formula, symmetry, system, theory, remark, result
TiAuTl (211), "F-43m, #216", -, r2SCAN meta-GGA, may be polar, specific surface energy 1.17 J/m^2
Sc3S4, "C2/m, #12", spin-orbit: if heavy, "phonons alone in r2SCAN, at 300 K", -, "intrinsic (phonon-limited) resistivity ρ at room temperature 33.60 μΩ-cm; electronic mean free path ℓ at room temperature from r²SCAN, with any spin–orbit coupling correction included 8.0 nm"